Simulation summary

According to N12, rhombohedral GaAlP2 [R3m] (under biaxial strain of +0.75% in the (0001) plane) has a lowest optical phonon at the zone centre (negative if imaginary) of 98.16 cm⁻¹.
According to DFT (PBEsol), rhombohedral manganese (Mn) [R-3m] has a lowest optical phonon at the zone centre (negative if imaginary) of 133.2 cm⁻¹.